Simulation summary

According to MS0, Na3TeO3F3 (space group R3) has a conduction-band effective mass of 0.72 m_0. According to LMBJ, CaAl2S4 (space group No. 97) has a conduction-band effective mass of 0.67 m_0. At the DFT (PBEsol) level, Sc2InYN4 (space group No. 10) shows a conduction-band effective mass of 0.27 m_0. According to r2SCAN meta-GGA, NiZnSn2O6 (space group No. 146) has a conduction-band effective mass of 0.25 m_0. At the DFT (PBEsol) level, Mg4Se3Te (space group No. 8) shows a conduction-band effective mass of 0.19 m_0. According to DFT (PBEsol), Bi2TeS3 (space group No. 1) (remark: doubtful) has a conduction-band effective mass of 0.23 m_0. At the r2SCAN meta-GGA level, Mg2CdZnO4 (space group R3m) shows a conduction-band effective mass of 0.30 m_0. At the DFT (PBEsol) level, BeAg2Br4 (space group No. 121) shows a conduction-band effective mass of 0.28 m_0. At the r2SCAN meta-GGA level, Pb7SSe5Te (space group No. 160) (remark: doubtful) shows a conduction-band effective mass of 0.16 m_0. According to r2SCAN meta-GGA, Lu2SSeH2 (space group No. 164) has a conduction-band effective mass of 0.29 m_0. According to r²SCAN+D3(BJ)-ATM, SrGaAlS4 (space group No. 125) has a conduction-band effective mass of 0.40 m_0. At the HLE17 level, Pb2AlTaO6 (space group No. 123) (remark: doubtful) shows a conduction-band effective mass of 0.48 m_0. At the DFT-LDA level, Na2InGaSe4 (space group No. 121) shows a conduction-band effective mass of 0.14 m_0. At the HSE06 hybrid DFT level, NaIH6 (space group No. 166) (remark: doubtful) shows a conduction-band effective mass of 0.30 m_0. At the r²SCAN+D3(BJ)-ATM level, LuCuO2 (space group No. 194) shows a conduction-band effective mass of 0.68 m_0. At the r2SCAN meta-GGA level, SnHgS2 (space group No. 166) (remark: doubtful: the gap is so narrow that the bands may be inverted) shows a conduction-band effective mass of 0.27 m_0.